DFT results

RaBaSe2 (No. 166); DD-r2SCANH; computed minimum direct band gap 3.809 eV
GaAlSb2 (No. 12); HISS; computed electronic band gap 0.72 eV
In2Al2PAs3 (No. 156), under biaxial strain of +2.4% in the (10-10) plane; PET-MAD-S 1.6 (machine-learned potential); E_strained − E_unstrained 11.60 meV per atom; average in-plane stress (tensile positive) 2.993 GPa
TaRu2In (No. 225); r2SCAN meta-GGA (remark: without LO-TO splitting); highest phonon wavenumber at q = 0 (without LO–TO splitting) 231 1/cm
Ti2V2N3 (No. 12); HISS; average DOS within approximately ±0.2 eV of the Fermi level 0.439 states/eV per atom
Ti2PdAl3 (R-3m); r2SCAN meta-GGA; lowest q = 0 optical phonon frequency ν_opt (minus sign if imaginary) 116.4 1/cm
TiNb3 (No. 129); PET-MAD-S 1.6 (machine-learned potential); bulk modulus K 112 GPa
Ca3SbCl3 (No. 221); MACE-MPA-0 (machine-learned potential); E_f -1.94 eV per atom